Simulation summary

HSE06 on r2SCAN geometries run on amorphous In-Ga-Zn oxide (In:Ga:Zn = 1:4:1), H atom (of a hydroxyl; nearest O at 0.983 and 1.70 Å; its O has Ga at 1.89 Å (which has 3 O), In at 2.22 Å (6 O)) at an O vacancy holding two H (charge +2; as one H on metal and a hydroxyl; the missing O was bonded to 3 Ga; nearest metals Ga at 1.5 Å, Zn at 2.9 Å, Ga at 3.0 Å, Ga at 3.0 Å and Ga at 3.0 Å) (remark: such values missed their lab check, which had only other elements; a learned potential made the glass; includes a lasting rearrangement of the glass) finished: C_Q (e²qQ/h) of ²H = 0.234 MHz, asymmetry parameter of the nuclear quadrupole interaction = 0.09
DFT (r2SCAN) run on In-Zn-O in the amorphous phase (In:Zn at. ratio 5:1), H atom (of a hydroxyl; nearest O at 0.987 and 1.87 Å; its O has In at 2.17 Å (which has 6 O), In at 2.25 Å (6 O), In at 2.25 Å (5 O)) at interstitial H (charge +1; as a hydroxyl; nearest metals In at 2.6 Å, In at 2.7 Å, In at 2.7 Å, In at 2.8 Å and In at 2.8 Å) (remark: such values missed their lab check, which had only other elements; a learned potential made the glass) finished: C_Q (e²qQ/h) of ²H = 0.228 MHz, asymmetry parameter of the nuclear quadrupole interaction = 0.02